Calculated properties

1. gaseous SiEtF2, name: ethyldifluorosilicon: ωB97X-D3(BJ) Si–C distance (center to ligand) 1.872 angstrom, Si–F distance (center to ligand) 1.606 angstrom, θ(C–Si–F) 108 °, F–Si–F angle 106 °
2. amorphous HfO2 on amorphous SiO2 (model 2), O atom (bonded to 3 Hf at 2.04 to 2.22 Å; 6.1 Å into the amorphous HfO2 from the interface) in a stack: PBEsol ΔSCF on HSE06 geometries (remark: atoms' shifts narrowly missed their lab check; one small model of the interface) oxygen 1s binding energy minus its average over the interior of the amorphous HfO2 layer 0.20 eV, O 1s binding-energy shift in the initial-state approximation, referenced to the mean line inside the amorphous HfO2 layer 0.24 eV, electronic relaxation contribution to the O 1s BE shift from the average over interior oxygen atoms of the amorphous HfO2 -0.04 eV
3. *CNH → *CN + *H on Mo3Si(110) (Si-terminated): optB88-vdW//rev-vdW-DF2 (remark: not checked against measurements) energy change of the surface reaction, each species adsorbed on its own 0.45 eV
4. removal of one neutral hydrogen atom from GaHFCl⁺ in vacuum to leave GaFCl⁺: ωB97M-V//ωB97X-D3(BJ) (remark: not checked against measurements) D(0 K) 0.50 eV
5. one Bi atom on free-standing single-layer 1H-MoS2 with a lone substitutional Re on one Mo position: r2SCAN+rVV10 (remark: not checked against measurements; assumes that the spin changes freely) cross-layer diffusion barrier starting at the landing site 6.73 eV
6. β-Ga2O3:Ce (C2/m, [Ce] = 9.5×10²⁰ cm⁻³, on 2.5% of Ga sites), periodic neutral impurity centers, 6 O in the first coordination shell, pristine r2SCAN lattice vectors, non-SOC calculation: TASK on r2SCAN geometries (remark: the same calculation in HSE06 missed its lab check; dopant states pin the Fermi level, so the carrier count is an estimate) ΔEBM (pristine host, rigid-band model, equal electron density) 0.447 eV, m*_opt (undoped host, rigid bands, same electron concentration) 0.357 m_e, unscreened ħω_p (undoped host, rigid bands, same electron concentration) 0.978 eV
7. a parallel bilayer of InSe sliding from AbbA BccB to AbbA CaaC stacking, sites lettered from the bottom, anions in capitals: DFT-LDA (remark: not checked against measurements) monolayer (1L) 2D stiffness C11 57.5 N/m, monolayer (1L) 2D stiffness C12 16.5 N/m
8. gaseous GaMe2, name: dimethylgallium: CCSD(T)//ωB97X-D3(BJ) (remark: not checked against measurements) IP_vert 6.99 eV, adiabatic ionisation potential (AIP) 5.95 eV, VEA 0.68 eV, electron affinity (adiabatic) 1.05 eV, vertical photodetachment energy of the anion 1.33 eV
9. 4H-SiC (space group P63mc, hexagonal), carbon–oxygen defect pair (C_i–O_i), 4H, q = +1, Cs symmetry: RPBE at r2SCAN's lattice ⟨d(C–C)⟩ over 2 C neighbors of the defect C 1.457 angstrom, length of the defect's O-C bond 1.472 angstrom
10. interstitially incorporated H close to where the HfO2/SiO2 stack meets a strained Si0.75Ge0.25(001) layer pseudomorphic to Si, 1.6 Å into the amorphous SiO2 from interface 4, the lower (001) face of Si0.75Ge0.25 against SiO2, bonded to 1 O at charge +1, bonded to 1 Si at charge -1, Fermi level at the VBM of Si0.75Ge0.25, against H2 molecules: r²SCAN (remark: one site in one model; probably a metastable form; the H stays a proton, with its electrons on the stack's own atoms; not checked against measurements) formation energy (q = 0) 1.73 eV
11. F⁻ attack on an Y(OH)2(H2O)-OY(OH)2(H2O) cluster representing Y2O3 with Y–O bond rupture in aqueous medium, extra explicit waters: 3, etchant: 1 M, path: new group binds to the metal first: ωB97M-V/C-PCM//B3LYP-D4 (remark: this method missed its lab check; the metal has fewer neighbors than in many solids, so may react far more easily than its film; the metal may hold too few waters; ωB97M-V's barriers on metals are below measured ones; forms with a further bridge, which can be much lower, were left out) effective activation Gibbs energy at 25 °C (maximum rise above the lowest preceding minimum, reactants included) 101.6 kJ mol⁻¹, log10 of the Eyring rate constant per bond (s⁻¹) at 25 °C and 1 M etchant -5.0
12. zinc-blende GaP, phosphorus-site germanium, -1 charge state, excluding phonon scattering by free carriers: PBEsol (partly with r2SCAN force constants) + T-matrix and Boltzmann transport (remark: the same calculation in r2SCAN missed its lab check on dopants that give free carriers; the defect's scattering is probably a little low) lattice thermal conductivity (LTC) with 1 × 10^17 defects/cm^3 at T = 300 K 96.8 W/(m·K), kL (300 K, defect conc. 1e18 cm⁻³) 95.2 W/(m·K), lattice heat conductivity for 1 × 10¹⁹ defects per cubic centimeter at 300 K 84.1 W/(m·K), lattice contribution to the thermal conductivity at 300 K with 1 × 10²⁰ defects per cm³ 53.4 W/(m·K), phononic thermal conductivity at 300 K with 1 × 10²¹ defects per cubic centimetre 25.8 W/(m·K)